First-principles data

| formula | space group | case | functional | remark | result |
|---|---|---|---|---|---|
| FePdOTe | P4/nmm | -0.5% uniaxial deformation along [110] | MACE-MPA-0 (machine-learned potential) | doubtful: this method may have relaxed the cell to another structure than the given one | V/N 17.4 Å^3/atom |
| W2TiSiC4 | P3m1 | -1% biaxial strain in the (0001) plane | r²SCAN | - | εzz (z normal to the (0001) plane) 0.911 % |
| Rh2ZnIn | P4/mmm | on the lattice of Rh2ZnAl | r²SCAN | - | density of states N(E) averaged over approximately EF ± 0.2 eV 0.268 states/eV per atom; average Fermi velocity 7.129 10⁵ m/s |
| Pt3SnZrSe10 | P3m1 | at 3 GPa | r²SCAN+D3(BJ) | - | calculated E_gap 0.00 eV |
| ZnInPS | R3m | - | PBEsol | - | bulk modulus 68 GPa |
| Hg5CdS2Se4 | P1 | biaxially strained by +1% in the (001) plane | optPBE-vdW | - | lowest optical phonon frequency at Γ (imaginary shown as negative) 17.07 1/cm |
| W2Ni2TiHf | Imm2 | - | HSE06 | - | transverse elastic wave velocity in the polycrystal 2.407 km/s; Debye temperature (elastic) 323.5 K |
| SrBa3AsSe2I | Pm | - | B3LYP | - | GH 18.53 GPa; VRH-averaged elastic modulus E 46.15 GPa; highest zone-center phonon frequency of the computed cell 144.2 1/cm; mixing enthalpy with respect to P2/m Ba4AsSe2I and P2/m Sr4AsSe2I 11.09 meV atom⁻¹; ν_VRH 0.245; polycrystalline longitudinal sound velocity 3.471 km/s |
| Mg4PbSeTe4 | I4/mmm | at 2 GPa | r²SCAN | - | lowest optical phonon frequency at Γ (imaginary shown as negative) 34.13 1/cm |
| KBiF4 | P4/mmm | - | LDA | - | GH 29.25 GPa; VRH-averaged elastic modulus E 77.37 GPa; elastic stiffness c11 136.2 GPa; elastic stiffness c12 55.39 GPa; elastic stiffness c13 46.60 GPa |
| CsCu3S2 | C2/m | - | HSE06 | without LO-TO splitting | highest phonon wavenumber at q = 0 (without LO–TO splitting) 313 1/cm |
| VWP2 | Imm2 | - | optB88-vdW | - | density of states N(E) averaged over approximately EF ± 0.2 eV 0.532 states/eV per atom; average Fermi velocity 3.709 10⁵ m/s |
| SrS3 | Aea2 | - | r²SCAN | - | lowest optical phonon frequency at Γ (imaginary shown as negative) 31.98 1/cm; average electronic part of the relative permittivity 4.828; long-wavelength refractive index n∞ averaged over polarisation directions 2.197 |
| VNbGaCrO8 | Cm | - | r²SCAN | - | V/N 12.0 Å^3/atom |
| GaInLi2S4 | I-4 | - | LDA | doubtful: it includes the strain energy of another functional's geometry | formation energy -1.07 eV/atom |
| Cd2BeSe3 | P3m1 | - | PBEsol | doubtful | average electronic part of the relative permittivity 7.348; long-wavelength refractive index n∞ averaged over polarisation directions 2.711 |